RPBE//rev-vdW-DF2 gives the reaction Rh(acac)(cod)* → Rh(acac)* + cod* on Rh(211) precovered with 5.6 Al per nm² (1.78 nm² cell, acac: acetylacetonate, cod: 1,5-cyclooctadiene) an apparent activation energy relative to the gas-phase reactant of 0.35 eV. optB88-vdW//rev-vdW-DF2 gives the reaction Ru(CH2CHCHCH2)(PhEt)* → Ru(CH2CHCHCH2)* + PhEt* on Ru(0001) precovered with 7.5 CO per nm² (1.59 nm² cell, PhEt: ethylbenzene) (remark: the same calculation in rev-vdW-DF2 missed its lab check on clean surfaces' barriers) an apparent activation energy relative to the gas-phase reactant of -1.39 eV and a transition-state energy relative to that on the clean surface, both referenced to the gas phase of 1.76 eV. optB88-vdW//rev-vdW-DF2 predicts that the reaction Mo((CH3)3CN)2(N(CH3)2)2* → Mo(CH3C(CH2)(CH3)N)((CH3)3CN)(N(CH3)2)2* + H* on Si-terminated tetragonal MoSi2(112) precovered with 3.6 I per nm² (lateral cell area: 1.65 nm²) (remark: the same calculation in rev-vdW-DF2 missed its lab check on clean surfaces' barriers; the barrier may be too high, as the path starts above the reactants' lowest state; any barrier to entering the layer is left out) has an apparent activation energy relative to the gas-phase reactant of -0.72 eV. r2SCAN+rVV10//rev-vdW-DF2 predicts that the reaction CH3CH(CH3)OH* → CH3C(CH3)OH* + H* on Ir(111) precovered with 7.8 Cl per nm² (1.03 nm² cell) (remark: the same calculation in rev-vdW-DF2 missed its lab check on clean surfaces' barriers; the barrier may be too high, as the path starts above the reactants' lowest state; the search may have missed a lower arrangement of the layer; the barrier may be too low, as DFT didn't follow the whole path; any barrier to entering the layer is left out) has an apparent activation energy relative to the gas-phase reactant of 0.06 eV.